DFT results

Ti5Nb5Si6 (Cm), neutral Si vacancy defect (site 1 of 4), 48-atom supercell, referenced to the pure elements by HSE06 (remark: doubtful: it includes the strain energy of another functional's geometry) → formation energy E_f 4.13 eV
Ca2CdI6 (P-31m), neutral I vacancy, 27-atom cell, from the pure elements by r²SCAN+D3(BJ) → formation energy E_f 3.58 eV
Sc4Si3 (I-43d), neutral B interstitial, 28-atom cell, Si-rich by PET-OMAD-S (machine-learned potential) → formation energy E_f 0.66 eV
CdHgZn2S4 (Pm), neutral antisite Zn on the Cd sublattice, 32-atom supercell, referenced to the pure elements by r²SCAN+SOC (remark: doubtful: it includes the strain energy of another functional's geometry) → formation energy E_f -0.36 eV
VCr2Mn3 (P4/mmm), neutral Mn-on-V antisite, 24-atom cell, from the pure elements by r²SCAN (remark: doubtful: the cells may be in different spin or electronic states, so their differences needn't come from the stated change) → formation energy E_f -2.23 eV
Ti6TaAlC4 (P-6m2), neutral interstitial H atom, 48-atom supercell, referenced to the pure elements by SG4 (remark: doubtful: it includes the strain energy of another functional's geometry) → formation energy E_f -0.79 eV
LaVNiP2 (I-4m2), neutral La vacancy, 25-atom cell, from the pure elements by MACE-MPA-0 (machine-learned potential) → formation energy E_f 3.27 eV
Be2Cl3I (Cm), neutral antisite I on the Cl sublattice (site 2 of 3), 36-atom supercell, referenced to the pure elements by r²SCAN+D3(BJ) → formation energy E_f 1.31 eV